HfTiP in P31m, Mn_Hf, 1 in 9 by hybrid DFT (HSE06) → ΔE_sub 1.7 eV
ZrRhPdAl in I-4m2, Pd_Rh^{0}, 32-atom cell by DFT (r2SCAN) → average outward displacement of the defect's nearest neighbors 0.018 Å, maximum atomic displacement in the host lattice 0.033 Å
TaV2Ru in F-43m, neutral V vacancy (next to 4 Ta and 4 V), 32-atom cell, from the pure elements by DFT (r2SCAN) → formation energy 1.9 eV
Zr4VCN4 in I4mm, (110) surface, 4.5 Å film by DFT (r2SCAN) → net magnetic moment μ 0.2 Bohr magnetons per atom